Calculated properties

wurtzite GaN, substitutional tungsten on the gallium site, charge +1, spin 1, about C3v symmetry, nucleus: N with 4 Ga at 1.94 to 1.95 Å, 4.99 Å from the atom with the most spin, mean of 3 alike | r2SCAN on HSE06 geometries | quadrupole coupling eQVzz/h of ¹⁴N: 0.15 MHz | net spin on the atom (in its Voronoi cell): 0.005 electrons
diamond-cubic Ge (Fd-3m, cubic), gold on a lattice site, at the measured lattice, charge -2, spin 1/2, about Cs symmetry, nucleus: Ge with 4 Ge at 2.43 to 2.46 Å, 6.12 Å from the atom with the most spin | PBEsol on HSE06 geometries (remark: not a gapped ground state in this method; sensitive to the k-mesh; the isotropic part lacks core polarization) | isotropic ⁷³Ge hyperfine coupling a: -6.93 MHz | axial ⁷³Ge hyperfine coupling b (A∥ = a + 2b): -0.72 MHz
loss of one H atom from adsorbed CCHCH2CHCCHCHC to the Pt(111) surface, leaving CCHCHCHCCHCHC* and H* | rev-vdW-DF2 (remark: not checked against measurements) | reaction energy (each species adsorbed separately): 0.18 eV
amorphous GaZnO_x (Ga/Zn = 1/2), O atom (bonded to 4 Zn; 2.66 Å from the defect) at interstitial H (charge -1; as H on metal; nearest metals Zn at 1.6 Å, Zn at 1.7 Å, Zn at 2.3 Å, Zn at 2.5 Å and Ga at 2.9 Å) | r²SCAN (remark: such values missed their lab check; a learned potential made the glass; usually not the lowest form at this charge) | quadrupole coupling C_Q of ¹⁷O: 3.20 MHz | field-gradient asymmetry η: 0.75
rock salt ZnO with Li on 8.33% of the cation sites and Y on 8.33% of the cation sites, stress-free, one quasi-random Zn40Li4Y4O48 cell | r2SCAN+rVV10 | volume per cation site: 19.94 Å³
OsAl (Pm-3m, cubic), vacancy-mediated migration of copper, on Al's site, paired with a vacancy of Al | r²SCAN (remark: this method missed its lab check; an upper bound; a lower path may be missing) | activation energy of diffusion at a fixed vacancy concentration: 3.24 eV
N DB with two Si back bonds near the Si3N4/Al0.25Ga0.75N interfaces on the polar faces, 2.4 Å into the amorphous Si3N4 from interface 2, the N face, (000-1), of Al0.25Ga0.75N against Si3N4, total charge 0, reaction: N-H + H′2 → N-H′ + HH′ | r2SCAN+rVV10 (remark: one path at one site in one model; an end point may not be fully relaxed; more than one step, with one saddle converged; not checked against measurements) | energy of the transition state relative to the neutral passivated site alone and H2 in the gas: 1.42 eV
unsupported (111) nanosheet comprising 5 cationic layers of c-HfO2 (Fm-3m), with 2 H2O taken up on each face per 44 Å² cell | r2SCAN+rVV10 (remark: not checked against measurements; the film left that phase as it relaxed, and what it became depends on the search; sensitive to the arrangement of H) | mean bond length of O bound to 3 cations (at the face with the higher vacuum level): 2.09 Å | mean Bader charge of O bound to 3 cations (at the face with the higher vacuum level): -1.31 e | mean bond length of O bound to 4 cations (at the face with the higher vacuum level): 2.18 Å | mean Bader charge of O bound to 4 cations (at the face with the higher vacuum level): -1.35 e | mean bond length of OH bound to 1 cation (at the face with the higher vacuum level): 2.03 Å | mean Bader charge of OH bound to 1 cation (at the face with the higher vacuum level): -0.65 e
o-Hf0.5Zr0.5O2(100) on a-SiO2, O atom (bonded to 1 Si at 1.58 Å and 1 Hf at 2.07 Å with an angle of 97°; 4.7 Å from the defect's centre; 0.5 Å into the amorphous SiO2 from the interface) at an O vacancy (charge 0; 3.0 Å into the orthorhombic Hf0.5Zr0.5O2 from the interface) in a stack | PBEsol ΔSCF on HSE06 geometries (remark: atoms' shifts narrowly missed their lab check; one small model of the interface; the alloy is an ordered stand-in; includes this model's interface dipole) | core-level O 1s binding-energy shift (relative to the mean line inside the orthorhombic Hf0.5Zr0.5O2 without the defect): -0.15 eV | initial-state part of the O 1s shift (relative to the mean line inside the orthorhombic Hf0.5Zr0.5O2 without the defect): -0.90 eV | final-state (screening) part of the O 1s shift (relative to the mean line inside the orthorhombic Hf0.5Zr0.5O2 without the defect): 0.75 eV
β-Si3N4(0001) (NH2: 6.0 nm⁻², NH: 6.0 nm⁻²), band of the rock of NH2 bonded to Si (3 modes per cell) at the reacting site before the step N-H* + HfCp(NMe2)3 → N-Hf(C5H5)(NMe2)2* + HNMe2, 1.5 nm² cell | rev-vdW-DF2 (remark: not checked against measurements) | infrared intensity (per cell, field normal to the surface): 3.6 km/mol
amorphous In-Ga-Zn oxide (In:Ga:Zn = 2:3:1), 14 O atoms (those within 4 Å of the defect) at interstitial H (charge -1; as H on metal; nearest metals In at 1.9 Å, In at 2.0 Å, Ga at 2.7 Å, In at 3.1 Å and Zn at 3.2 Å) | r²SCAN (remark: not checked against measurements; a learned potential made the glass; usually not the lowest form at this charge; includes a lasting rearrangement of the glass; without the cell's charged background, about 0.2 eV higher per unit of positive charge) | mean initial-state O 1s binding-energy shift (relative to the same atoms without the defect): -0.19 eV
reaction Ru(acac)2(CO)2(g) + 6 AlH3(N(CH3)3)(g) → RuAl6(s) + 2 CH3CCC(CH3)O(g) + 6 N(CH3)3(g) + 2 CO(g) + 8 H2(g) + 2 H2O(g), acac: acetylacetonate | ωB97M-V with measured sublimation enthalpies and rev-vdW-DF2's formation energy of the solid (remark: this method missed its lab check) | reaction enthalpy at 298 K: 3.36 eV